Calculated properties

r²SCAN gives a neutral vacant Si site (next to 4 Si) in Si3C [P-4m2] (supercell of 32 atoms, under silicon-rich conditions) (remark: doubtful: it includes the strain energy of another functional's geometry) a ΔEf of -0.46 eV.